Computed values

Crystal & Case & Functional & Remark & Result \\
\hline
a-HfO$_{2}$ (6.7 OH/nm²) & C atom (bonded to 3 C) of intact adsorbed benzaldehyde, coverage 0.84 per nm² & r2SCAN ΔSCF on r2SCAN+rVV10 geometries & not checked against measurements; one small patch, and a learned potential made the glass & core-level C 1s binding-energy shift (relative to C bonded to 3 C in gaseous benzaldehyde) -0.63 eV; initial-state part of the C 1s shift (relative to C bonded to 3 C in gaseous benzaldehyde) 0.48 eV; final-state (screening) part of the C 1s shift (relative to C bonded to 3 C in gaseous benzaldehyde) -1.11 eV \\
amorphous SiO2 with 4.1 OH per nm² & C atom (in a molecule with no bond to the surface; bonded to H and 2 N; C-N 1.33 Å) of intact adsorbed 1,2,4-triazole, coverage 0.69 per nm² & PBEsol ΔSCF on r2SCAN+rVV10 geometries & not checked against measurements; one small patch, and a learned potential made the glass; the surface is metastable, as it has a lower form & core-level C 1s binding-energy shift (relative to C bonded to H and 2 N in gaseous triazole, 1.32 and 1.34 Å from its heavy neighbours) 0.06 eV \\
1 ML H(fcc)/Ru(0001) & C atom (bonded to 3 H and C) of intact adsorbed BuNH2, coverage 0.99 per nm² & r2SCAN ΔSCF on r2SCAN+rVV10 geometries & not checked against measurements; the hole is probably overscreened in this small cell & core-level C 1s binding-energy shift (relative to C bonded to 3 H and C in gaseous BuNH2, after adding the adsorbate-free surface's work function) -0.59 eV; final-state (screening) part of the C 1s shift (relative to C bonded to 3 H and C in gaseous BuNH2, after adding the adsorbate-free surface's work function) -1.43 eV \\
Mo(110)-(2×1) with 0.5 ML of O in threefold hollow sites & C atom (in C6H8Ru; bonded to H, 2 C and Ru; one of 4 alike) of reacted (benzene)(1,3-cyclohexadiene)ruthenium (split into C6H8Ru (on Mo and O) and C6H6 (with no bond to the surface)), coverage 0.89 per nm² & RPBE ΔSCF on r2SCAN+rVV10 geometries & not checked against measurements; other products may be lower & core-level C 1s binding-energy shift (relative to C bonded to H, 2 C and Ru in gaseous Ru(C6H6)(chd), 1.42, 1.43 and 2.13 Å from its heavy neighbours, after adding the adsorbate-free surface's work function) -0.47 eV \\